DFT results

r2SCAN+rVV10 run on orthorhombic (oIII, Pca2_1) Hf0.75Zr0.25O2 with 6.25% of its oxygen sites left vacant without charge compensation, stress-free, one quasi-random Hf24Zr8O60 cell, lowest unconstrained path found for polarization reversal in 32 formula units (remark: the saddle is unconfirmed) finished: volume per cation site (at the transition state) = 32.72 Å³, calculated band gap (at the transition state) = 1.19 eV